Compound, Symmetry, Theory, Result
Ba2IrPdGe, P4/nmm, r2SCAN, 11 component of the elastic stiffness tensor in Voigt notation 98.0 GPa; 12 component of the elastic stiffness tensor in Voigt notation 40.3 GPa; 13 component of the elastic stiffness tensor in Voigt notation 24.3 GPa; 33 component of the elastic stiffness tensor in Voigt notation 50.4 GPa; 44 component of the elastic stiffness tensor in Voigt notation 7.5 GPa; 66 component of the elastic stiffness tensor in Voigt notation 45.4 GPa
C16H14, C2/c, r²SCAN+rVV10, energy above the convex hull 510 meV/atom; atomisation energy per atom 4.84 eV atom⁻¹; crystal density 1.44 g/cc
Ba2Hg, I4/mmm, r²SCAN+rVV10, EFG V_zz (Ba) 0.78 ×10²¹ V/m²; η_Q(Ba) 0.00; absolute value of eQV_zz/h at the barium nucleus 4.45 MHz; highest zero-field quadrupole resonance frequency of the Ba nuclei 2.22 MHz
Ca3LaRhO6, R-3c, r2SCAN, energy spacing of the two uppermost valence bands 0.06 eV